Simulation summary

We ran r2SCAN on Cl substituting for Br in KHBr2 [I4/mcm] (1 in 16) and found that its ΔE$_{sub}$ is -0.39 eV.

We ran PBEsol on Al substituting for Sb (6-fold site) in Sb4Te3 [R-3m] (1 in 16) and found that its ΔE$_{sub}$ is -0.40 eV.

We ran PBEsol on La substituting for Ca in CaY2ZrAs4 [P2/m] (1 in 4) and found that its ΔE$_{sub}$ is -0.72 eV.

When a S$_{\mathrm{N}}$ center (site 3 of 3) in Ti$_2$Nb$_2$CN$_3$ [P4mm] (1 out of 12) is calculated with HSE06, the ΔE$_{sub}$ is 2.78 eV.

We ran MACE-MPA-0 (machine-learned potential) on a Co$_{\mathrm{Ni}}$ center in Y$_3$NiAl$_3$ [P$\bar{1}$] (1 out of 4) and found that its ΔE$_{sub}$ is 0.35 eV.

We ran SevenNet-0 (machine-learned potential) on a Sn$_{\mathrm{Ge}}$ center in Ba$_2$Mg$_6$Ge$_3$ [P31m] (1 out of 9) and found that its ΔE$_{sub}$ is -0.03 eV.

When an Ag$_{\mathrm{Pt}}$ center in Sc$_4$Pt$_2$PdCu [R$\bar{3}$m] (1 out of 8) is calculated with HSE06, the ΔE$_{sub}$ is 2.42 eV.

We ran r2SCAN on a P$_{\mathrm{O}}$ center (site 1 of 3) in La438 (La$_4$Ni$_3$O$_8$) [Fmmm] (1 out of 16) and found that its ΔE$_{sub}$ is 4.38 eV.